First-principles data

Compound	Case	Functional	Remark	Result
perovskite SrTiO3	(001) film at +2% biaxial strain, space group Ima2	r²SCAN+rVV10	not checked against measurements	effective coordination number (ECN) of titanium 5.5; maximum displacement of titanium atoms from their ideal sites 0.16 Å; maximum displacement of oxygen atoms from their ideal sites 0.17 Å
Ge–H bond cleavage in GeF3-H by F⁻ in aqueous solution	associative pathway, 3 additional explicit waters, etchant concentration 1 mol/L	ωB97M-V/SMD//B3LYP-D4	this method missed its lab check; the change with temperature is unreliable; ωB97M-V's barriers for Ge and SiGe are far above those from measured etch rates	largest free energy barrier at 80 °C measured from the reactants or any preceding on- or off-pathway minimum 96.7 kJ/mol; per-bond log10 TST rate (rate in s⁻¹) for 1 M etchant at T = 80 °C -1.4
gaseous CoMe(CO)4⁺	doublet, cation of: tetracarbonyl(methyl)cobalt	ωB97X-D3(BJ)	-	shortest center-to-ligand Co-C distance 1.897 Å; longest Co(center)–C(ligand) distance 2.005 Å; C-Co-C bond angle (min.) 83 °; θ_max(C–Co–C) 171 °
EtOH adsorbed on bare Si(100), with buckled dimers (p(2×2))	non-dissociative adsorption, θ = 0.85 nm⁻²	RPBE-D3//r²SCAN+rVV10	the same calculation in r2SCAN+rVV10 missed its lab check	binding energy to the surface (negative if bound) -0.95 eV